Computed values

## H2 adsorbed on Ru(0001) precovered with 1.9 Me-amd per nm², 1.59 nm² cell, Me-amd: N,N'-dimethylacetamidinate
optB88-vdW//rev-vdW-DF2 results
remark: the same calculation in rev-vdW-DF2 missed its lab check on clean surfaces
ΔE_ads (negative for stable adsorption): -0.43 eV

## NiCp(NO) adsorbed on Ni/Si-terminated NiSi(111) precovered with 2.6 Si per nm², surface cell area 1.16 nm²
r²SCAN+rVV10//rev-vdW-DF2 results
remark: the same calculation in rev-vdW-DF2 missed its lab check on clean surfaces; an adsorbed state may be short-lived
ΔE_ads (negative for stable adsorption): -2.32 eV
change in adsorbate binding energy from the clean surface (positive = weakened, negative = strengthened): 0.95 eV